Simulation summary

compound & symmetry & system & functional & remark & result \\
\hline
RhBO3 & R-3c & Pt substituting for Rh, 1 in 8 & r2SCAN+SOC & - & net spin moment of the cell 0.975 μB; largest spin moment on one atom 0.477 μB; largest orbital moment on one atom, in size 0.085 μB \\
tetragonal Fe5CoNi4 & P4/mmm, #123 & - & PET-OMat-S (machine-learned potential) & - & bulk modulus 161 GPa \\
orthorhombic Ti2TaNbC4 & Pmmm, #47 & neutral niobium vacancy, 32-site supercell, all Δμ = 0 relative to the elemental phases & r2SCAN+SOC & doubtful: it includes the strain energy of another functional's geometry & formation energy 6.46 eV \\
tetragonal La2Pt3InGa4 & P-4m2, #115 & neutral platinum self-interstitial, 30-site supercell, all Δμ = 0 relative to the elemental phases & HSE & doubtful: it includes the strain energy of another functional's geometry & formation energy 0.42 eV \\
monoclinic MnPd5 & C2/m, #12 & - & PBEsol+DMFT & not the ground state & largest lasting moment of a d shell in the paramagnet 4.148 μB; largest instantaneous moment of a d shell 4.218 μB \\
V & - & (111)-oriented slab, thickness of about 8 Å, with substitution of the outermost V by Ta & DFT-LDA & - & density of states within about 0.2 eV of the Fermi level 1.472 states/eV per atom \\
Ca2MgPt4Si3 & P-4m2 & neutral Si-on-Pt antisite (site 2 of 3), 30-atom cell, from the pure elements & r²SCAN & - & formation energy 1.78 eV \\
rhombohedral Pd2CuIn4 & R-3m, #166 & (10-11) facet, slab thickness = 7.3 Å & GGA-PBEsol & - & work function 4.14 eV \\